Computed values

Within DFT-PBEsol, the v_Ga^{0} defect (site 3 of 3) in In4Ga3AlN8 (Cm, no. 8) (simulation box of 32 atoms) (remark: doubtful: the moment doesn't fit the electron count, so bands are partly filled on this k-mesh) is found to have a computed gap between filled and empty levels of 0.000 eV.
Within PBE0, the Al_Ge defect (next to 1 Ge and 3 Si) in Ge3Si (P6_3mc, no. 186) (16.7% Al-doped, under -1.6% (0001) epitaxial strain) (remark: doubtful: the step to a band edge, which was taken from another method's bands, may not hold here) is found to have a computed gap between filled and empty levels of 0.000 eV.
The S_As defect (site 2 of 2) in In4PAs3 (Pmm2, no. 25) (16.7% S-doped, under +3.6% (001) epitaxial strain) was studied in AM05, where its computed gap between filled and empty levels equals 0.000 eV.
The v_Ga^{0} defect in GaAl2PAs2 (P3m1, no. 156) (simulation box of 24 atoms) was studied in PBEsol+D3(BJ), where its computed gap between filled and empty levels equals 0.000 eV.